[r2SCAN] LaYRh2 (Pm): theoretical VBM–CBM gap = 0.0 eV